Simulation summary

tetragonal W₈Ta (I4/mmm) by vdW-DF-cx => ρ 19.14 g/cm^3, energy relative to competing phases 2 meV per atom, total density of states (TDOS) at EF 0.36 per eV per atom
Cu2AlSe3 (Cc) by DFT (r2SCAN) => ρ 5.10 g/cm^3, energy relative to competing phases -3 meV per atom, cohesive energy per atom 3.73 eV per atom, total density of states (TDOS) at EF 0.52 per eV per atom
tetragonal Ga₂Sr₃O₆ (I4/mmm) by DFT (r2SCAN) => ρ 5.53 g/cm^3, energy relative to competing phases 16 meV per atom, cohesive energy per atom 5.20 eV per atom
SrY2F8 (C2/m) by DFT (r2SCAN) => ρ 4.77 g/cm^3, energy relative to competing phases 22 meV per atom, cohesive energy per atom 5.94 eV per atom
huntite-type praseodymium aluminum borate by DFT (r2SCAN) => ρ 4.10 g/cm^3, energy relative to competing phases -7 meV per atom
orthorhombic Hg₂MgTe₃ (Imm2) by r2SCAN+rVV10 => ρ 6.53 g/cm^3, energy relative to competing phases 13 meV per atom, cohesive energy per atom 2.24 eV per atom
Be2Si2As3P (C2) by r2SCAN+rVV10 => ρ 3.76 g/cm^3, energy relative to competing phases 3 meV per atom, cohesive energy per atom 4.10 eV per atom
Hg2GeSiP4 (I-4) by r2SCAN+rVV10 => ρ 6.04 g/cm^3, energy relative to competing phases 7 meV per atom, cohesive energy per atom 3.13 eV per atom
ilmenite FeTiO3 (R-3) by DFT (r2SCAN) => ρ 4.91 g/cm^3, energy relative to competing phases 28 meV per atom, cohesive energy per atom 6.12 eV per atom; vs measured: density = 4.72 g/cm³ (ilmenite, from specific gravity)
orthorhombic iron cobaltite (Imma) by r2SCAN+U => ρ 5.57 g/cm^3, energy relative to competing phases 29 meV per atom
monoclinic Rb₂GeSe₃ (C2/m) by r2SCAN+rVV10 => ρ 3.95 g/cm^3, energy relative to competing phases -26 meV per atom, cohesive energy per atom 3.32 eV per atom
orthorhombic Zn₃Au₉Sr₂ (C222) by r2SCAN+rVV10 => ρ 13.38 g/cm^3, energy relative to competing phases 12 meV per atom, cohesive energy per atom 3.54 eV per atom, total density of states (TDOS) at EF 0.25 per eV per atom
tetragonal Al₂CuLiSe₄ (I4̄) by DFT (r2SCAN) => ρ 4.12 g/cm^3, energy relative to competing phases 6 meV per atom, cohesive energy per atom 3.86 eV per atom
tetragonal ordered MgTe₀.₇₅Se₀.₂₅ (P4̄m2) by DFT (r2SCAN) => ρ 3.65 g/cm^3, energy relative to competing phases 15 meV per atom, cohesive energy per atom 3.17 eV per atom
trigonal Bi₄Mg₅Sr (P3̄m1) by r2SCAN+rVV10 => ρ 5.86 g/cm^3, energy relative to competing phases 4 meV per atom, cohesive energy per atom 2.65 eV per atom
Cu2CoSiO5 (C2/c) by r2SCAN+U => ρ 5.07 g/cm^3, energy relative to competing phases 207 meV per atom
Mg4HgS5 (R3m) by r2SCAN+rVV10 => ρ 3.29 g/cm^3, energy relative to competing phases 61 meV per atom, cohesive energy per atom 3.69 eV per atom
cubic CoCu₆O₈Cl (Fm3̄m) by r2SCAN+U => ρ 5.53 g/cm^3, energy relative to competing phases 0 meV per atom, total density of states (TDOS) at EF 0.17 per eV per atom
monoclinic Ga₂Pd₂Mg₇ (C2/m) by DFT (r2SCAN) => ρ 4.29 g/cm^3, energy relative to competing phases 5 meV per atom, cohesive energy per atom 2.73 eV per atom, total density of states (TDOS) at EF 0.29 per eV per atom
trigonal V₂Al₄O₉ (P3̄c1) by r2SCAN+U => ρ 4.31 g/cm^3, energy relative to competing phases 36 meV per atom
orthorhombic ZrPa (Pmmn) by DFT (r2SCAN) => ρ 11.22 g/cm^3, energy relative to competing phases 35 meV per atom, cohesive energy per atom 6.00 eV per atom, total density of states (TDOS) at EF 1.39 per eV per atom
rhombohedral sodium hexahydroxyplatinate (R3̄) by r2SCAN+rVV10 => ρ 4.34 g/cm^3, energy relative to competing phases 16 meV per atom, cohesive energy per atom 3.84 eV per atom
orthorhombic BiBa₄S₂ (Cmcm) by DFT (r2SCAN) => ρ 4.92 g/cm^3, energy relative to competing phases 50 meV per atom, cohesive energy per atom 4.11 eV per atom, total density of states (TDOS) at EF 0.06 per eV per atom
Zn3Sn2O7 (Cmc21) by DFT (r2SCAN) => ρ 6.82 g/cm^3, energy relative to competing phases 55 meV per atom, cohesive energy per atom 4.27 eV per atom
cubic AuRhNb₆ (Pm3̄) by DFT (r2SCAN) => ρ 10.23 g/cm^3, energy relative to competing phases 2 meV per atom, cohesive energy per atom 6.15 eV per atom, total density of states (TDOS) at EF 0.87 per eV per atom
ilmenite-type cadmium metagermanate by optB86b-vdW => ρ 6.73 g/cm^3, energy relative to competing phases 3 meV per atom; vs measured: CdGeO3 (diopside type, C2/c): density = 5.7 g/cm³ (direct density measurement)
wurtzite gallium nitride by r2SCAN+rVV10 => ρ 6.15 g/cm^3, energy relative to competing phases -690 meV per atom, cohesive energy per atom 4.63 eV per atom; vs measured: density = 6.1 g/cm³ (298 K), cohesive energy = 4.64 eV per atom (wurtzite)
orthorhombic Sc₂YSb (Cmcm) by DFT (r2SCAN) => ρ 4.87 g/cm^3, energy relative to competing phases 15 meV per atom, cohesive energy per atom 4.42 eV per atom, total density of states (TDOS) at EF 0.56 per eV per atom
MoPt2-type VPt2 (Immm) by DFT (r2SCAN) => ρ 16.78 g/cm^3, energy relative to competing phases -40 meV per atom, cohesive energy per atom 5.96 eV per atom, total density of states (TDOS) at EF 0.55 per eV per atom
trigonal Cu₂CaS₂ (P3̄m1) by r2SCAN+rVV10 => ρ 4.55 g/cm^3, energy relative to competing phases 16 meV per atom, cohesive energy per atom 4.44 eV per atom
Zr2Sb3 (R-3) by DFT (r2SCAN) => ρ 6.39 g/cm^3, energy relative to competing phases 226 meV per atom, cohesive energy per atom 4.29 eV per atom, total density of states (TDOS) at EF 0.51 per eV per atom
monoclinic AlNi₂P (P2₁/c) by DFT (PBEsol) => ρ 6.02 g/cm^3, energy relative to competing phases 0 meV per atom, total density of states (TDOS) at EF 0.30 per eV per atom